compound & space group & system & functional & remark & total magnetic moment per atom [μB per atom] & measured \\
\hline
Li2NiO4Pb & P2/m & - & hybrid DFT (HSE06) & - & 0.25 & - \\
Nb3Fe & P4/mmm & - & AM05+SOC & - & 0.11 & - \\
MnNbSe3 & P2_1/m & lattice parameters set to MnVSe3 values & hybrid DFT (HSE06) & - & 0.00 & - \\
CoIn2Ni3 & Cm & - & DFT-PBEsol & - & 0.24 & - \\
B8FeMn & P2/m & - & SCAN+rVV10 & - & 0.05 & - \\
Co2PtNiSi4 & Amm2 & - & WC & - & 0.06 & - \\
CrMo2N & P6_3/mmc & - & DFT (LDA) & - & 0.00 & - \\
Ag2Co5Ir & Amm2 & -1% uniaxial deformation along [001] & HISS & - & 1.34 & - \\
Cs2MnBr4 & I4/mmm & on the lattice of Cs2MnCl4 & DFT-PBEsol & - & 0.71 & - \\
CaFeO6SnSr & F-43m & - & LAK & - & 0.40 & - \\
Cr2Ir3Ni3 & Fmmm & - & DFT-PBEsol & - & 0.33 & - \\
TiMn2 & Fd-3m & spins parallel & DFT-PBEsol & - & 0.31 & - \\
CuDyPb & F-43m & - & BEEF-vdW & - & 1.59 & - \\
neptunium monoantimonide (NpSb) & P4/mmm & - & DFT-PBEsol & - & 2.19 & - \\
ZrNb2VN4 & P2/m & spins alternating (100) planes & DFT (r2SCAN) & - & 0.00 & - \\
Ba3Fe2O6Sr & C2 & - & hybrid DFT (HSE06) & - & 0.50 & - \\
ScCo2Sn & Fm-3m & - & SOGGA & - & 0.26 & saturation moment per atom = 0.255 μB (at 4.2 or 5 K) \\
Cu2CrGeSe4 & I-42m & on the lattice of Cu2CrSiSe4 & DFT-PBEsol & - & 0.49 & - \\
MnS6F2 & C2/m & spins alternating (110) planes & DD-r²SCANH & - & 0.00 & - \\
Fe3NiS6 & R-3 & - & DFT (r2SCAN) & doubtful & 0.60 & - \\
Fe4MnPt3 & Pm & - & hybrid DFT (HSE06) & - & 0.00 & - \\
Fe4Co4N & I4/mmm & - & DFT (LDA) & - & 1.72 & - \\
MnGe & P213 & +2% biaxial strain in the (111) plane & DFT (LDA) & - & 1.01 & unstrained MnGe (B20, P213): saturation moment per atom = 0.95 μB (in a saturating field, 5 K, approximate; field-induced technical saturation above about 13 T, helimagnet, magnetization curves) \\
alpha-Sr2VO4 & I4/mmm & +1.5% biaxial strain in the (001) plane & LAK & - & 0.14 & - \\